According to DFT-r2SCAN, tetragonal Ti2RuPdSb2 (I-42d, #122) has a theoretical SOC-corrected minimum direct gap of 0.90 eV.
At the r²SCAN+rVV10 level, monoclinic Sn2SiSe4 (Cm, #8) shows a theoretical SOC-corrected minimum direct gap of 0.82 eV.
At the r²SCAN+rVV10 level, rhombohedral Tl2CaGeBr6 (R3, #146) shows a theoretical SOC-corrected minimum direct gap of 3.25 eV.
According to r²SCAN+rVV10, Rb2AgLuI6 (Fm-3m) has a theoretical SOC-corrected minimum direct gap of 2.62 eV.
According to r²SCAN+rVV10, tetragonal Ga2PoSe2 (I4_1md, #109) has a theoretical SOC-corrected minimum direct gap of 1.37 eV.
According to r²SCAN+rVV10, orthorhombic Cs2ScGaTe4 (Fddd, #70) has a theoretical SOC-corrected minimum direct gap of 2.02 eV.
According to r²SCAN+rVV10, monoclinic N2H3I3 (P2_1/m, #11) has a theoretical SOC-corrected minimum direct gap of 1.15 eV.
At the DFT-r2SCAN level, triclinic CsGaSn2F8 (P-1, #2) shows a theoretical SOC-corrected minimum direct gap of 3.62 eV.
According to DFT-r2SCAN, tetragonal CsSb4F13 (I-4, #82) has a theoretical SOC-corrected minimum direct gap of 5.40 eV.
At the r²SCAN+rVV10 level, orthorhombic C3H3Cu3I3N3 (Pnma, #62) shows a theoretical SOC-corrected minimum direct gap of 0.90 eV.
According to r²SCAN+rVV10, tetragonal PbPaNS2 (P4/nmm, #129) has a theoretical SOC-corrected minimum direct gap of 0.68 eV.
At the r²SCAN+rVV10 level, orthorhombic K2Pd3ThS6 (Fmmm, #69) shows a theoretical SOC-corrected minimum direct gap of 1.34 eV.